{"formula": "GeSi3", "sg": "P-4m2", "xc": "r2SCAN meta-GGA", "bulk modulus [GPa]": 91}
{"formula": "Si4Ti5(110) surface", "sg": "P4_12_12", "xc": "r2SCAN meta-GGA", "work function [eV]": 4.59}
{"formula": "Au4BaCeGe4", "sg": "P4/mmm", "xc": "r2SCAN meta-GGA", "density [g/cm³]": 10.37, "energy above competing phases [meV/atom]": 17, "cohesive energy [eV/atom]": 4.07, "states at Fermi level [per eV per atom]": 0.34}
{"formula": "LiOH·H2O", "sg": "C2/m", "xc": "HSE06 hybrid DFT", "computed band gap [eV]": 6.59}
{"formula": "Sn6Sr2Zn3", "sg": "Cmcm", "xc": "r2SCAN meta-GGA", "volume [Å³/atom]": 26.0}
{"formula": "CN2Ti6", "sg": "C2/m", "xc": "r2SCAN meta-GGA", "bulk modulus [GPa]": 185}
{"formula": "Ca2BiMnO6", "sg": "P-1", "xc": "HSE06 hybrid DFT", "Young's modulus in HSE06 [GPa]": 182, "shear modulus [GPa]": 71, "bulk modulus [GPa]": 137, "shear modulus of the softest plane and direction [GPa]": 49.3, "universal index of elastic anisotropy": 0.411}
{"formula": "CuSnZr(112) surface", "sg": "Pnma", "xc": "r2SCAN meta-GGA", "surface energy [J/m2]": 1.46}
{"formula": "SrMn2As2", "sg": "I4/mmm", "xc": "r2SCAN meta-GGA", "volume [Å³/atom]": 21.8}
{"formula": "TiVP", "sg": "Pnma", "xc": "r2SCAN meta-GGA", "density [g/cm³]": 5.34, "energy above competing phases [meV/atom]": -149, "cohesive energy [eV/atom]": 5.43, "states at Fermi level [per eV per atom]": 0.43}
{"formula": "BaSSe2", "sg": "P2_1", "xc": "derived from diffusion Monte Carlo on cohesion (with LDA's fixed nodes) and from the RPA on formation and cohesion (on r²SCAN's orbitals)", "shortfall of the RPA's cohesive energy [eV per atom]": 0.14}
{"formula": "CuCdF4", "sg": "P21/c", "xc": "derived from the RPA on the spins' coupling (on r²SCAN+U's orbitals)", "remark": "too small to rank the orders", "lead of the best antiparallel order over parallel spins by the RPA [meV per magnetic atom]": 0.1}
{"formula": "Ni3P4Sc2", "sg": "P-4m2", "xc": "r2SCAN meta-GGA", "magnetic moment [μB/atom]": 0.00}
{"formula": "monoclinic O2Zr", "sg": "P2_1/c", "xc": "r²SCAN, quasi-harmonic to first order", "thermal expansion along c at 300 K by r2SCAN [10⁻⁶/K]": 9.7, "observed": "linear thermal expansion coefficient 8 10⁻⁶/K (monoclinic, approximate)"}
{"formula": "GeSiO4", "sg": "I-4", "xc": "G0W0 from r²SCAN", "computed excess of the least direct gap over the band gap by G0W0, before the exciton [eV]": 0.08}
{"formula": "Al2HgO7Sb2", "sg": "R32", "xc": "HSE06 hybrid DFT", "computed least direct gap [eV]": 3.74}